formula  system  functional  remark  result
polar orthorhombic (Pca21) Hf0.25Zr0.75O2 with Si on 3.12% of the cation sites  stress-free, one quasi-random Zr24Hf7SiO64 cell, single domain, axis 1 the long one and 3 along the polarization as counted from fluorite  DFT (PBEsol)  not checked against measurements  elastic constant C44 76 GPa; elastic constant C55 72 GPa; elastic constant C66 107 GPa
GaAs(110) passivated with one OH group on every outermost Ga and one H atom on every outermost As  band of the O-H stretch of OH bonded to Ga (5 modes per cell) at the reacting site before the step O-H* + MoO2Cl2 → O-MoO2Cl* + HCl, cell area 1.4 nm²  rev-vdW-DF2  -  harmonic wavenumber (intensity-weighted mean) 3651 cm-1
Y- and V-codoped o-Hf0.5Zr0.5O2 (Pca2₁), Y at 9.38% and V at 9.38% of the cation sublattice  zero external stress, one Hf13Zr13Y3V3O64 SQS supercell, one domain, index 1 for the long axis and 3 for the polar axis, pointing along P relative to fluorite  hybrid DFT (HSE06)  not checked against measurements; the polar phase is strongly distorted; functionals disagree widely  piezoelectric constant d33,f of a clamped film (along c) -6.43 pm/V
polar orthorhombic (Pca21) ZrO2 with Ga on 6.25% of the cation sites and compensating vacancies on 1.56% of the O sites  -3% biaxial strain relative to the polar phase's (001) plane, lowest-energy orientation for this phase, one Zr30Ga2O63 SQS cell  r2SCAN+rVV10  -  effective coordination number of Ga 5.1; mean bond length of Ga 1.962 Å; effective coordination number of Zr 6.6; mean bond length of Zr 2.131 Å; effective coordination number of O 3.3; mean bond length of O 2.120 Å